DFT results

| Compound | Symmetry | System | Method | Result |
|---|---|---|---|---|
| MnFe7 intermetallic | Cmmm | (010) facet, film thickness 7.9 Å | DFT (PBEsol) | mean nearest-neighbor separation 2.388 Å; film thickness (nucleus to nucleus) 5.899 Å; shortest interatomic contact 2.349 Å |
| (11-20) C2GaSbSc4 surface | P-6m2 | film thickness 5.0 Å | r2SCAN meta-GGA | mean nearest-neighbor separation 2.311 Å; film thickness (nucleus to nucleus) 4.059 Å; shortest interatomic contact 2.104 Å |
| Y2RhNiAl intermetallic | Imm2 | (100) facet, film thickness 4.1 Å | r2SCAN meta-GGA | mean nearest-neighbor separation 2.502 Å; film thickness (nucleus to nucleus) 2.649 Å; shortest interatomic contact 2.295 Å |
| MgZrAg intermetallic | P4/nmm | (101) facet, film thickness 12.6 Å | r2SCAN meta-GGA | mean nearest-neighbor separation 2.876 Å; film thickness (nucleus to nucleus) 11.85 Å; shortest interatomic contact 2.776 Å |
| CaAg3Ga3 intermetallic | P2_1/m | (010) facet, film thickness 4.4 Å | DFT (PBEsol) | mean nearest-neighbor separation 2.664 Å; film thickness (nucleus to nucleus) 2.580 Å; shortest interatomic contact 2.537 Å |
| AuSnSb2 | Cmmm | (100) surface, 8.8 Å film | r2SCAN meta-GGA | mean nearest-neighbor separation 2.802 Å; film thickness (nucleus to nucleus) 6.245 Å; shortest interatomic contact 2.778 Å |
| Zr2MoSi6 (zirconium molybdenum silicide) | C222 | (001) facet, film thickness 13.4 Å | r2SCAN meta-GGA | mean nearest-neighbor separation 2.572 Å; film thickness (nucleus to nucleus) 11.38 Å; shortest interatomic contact 2.516 Å |
| Nb4AlC2As | P-6m2 | (11-20) surface, 6.4 Å film | r2SCAN meta-GGA | mean nearest-neighbor separation 2.258 Å; film thickness (nucleus to nucleus) 5.752 Å; shortest interatomic contact 2.087 Å |
| Sc4Ru3Fe intermetallic | I4/mmm | (100) facet, film thickness 11.2 Å | r2SCAN meta-GGA | mean nearest-neighbor separation 2.676 Å; film thickness (nucleus to nucleus) 9.306 Å; shortest interatomic contact 2.604 Å |
| Ni8Ga2Sb (nickel gallium antimonide) | - | (001)-oriented film, roughly 11 angstroms thick, using the ordered phase's crystallographic axes, outermost nickel atoms replaced by ruthenium | DFT (PBEsol) | mean nearest-neighbor separation 2.430 Å; thickness d from the bottommost to the topmost atom 10.19 Å; nearest-neighbor distance between a substituted site and the rest of the film 2.452 Å |
| ScAu5 intermetallic | C2/m | (010) facet, film thickness 8.1 Å | DFT (PBEsol) | mean nearest-neighbor separation 2.827 Å; film thickness (nucleus to nucleus) 6.030 Å; shortest interatomic contact 2.793 Å |
| KBiS2 | P-3m1 | (10-10) surface, 14.0 Å film | r2SCAN meta-GGA | mean nearest-neighbor separation 2.784 Å; film thickness (nucleus to nucleus) 12.54 Å; shortest interatomic contact 2.572 Å |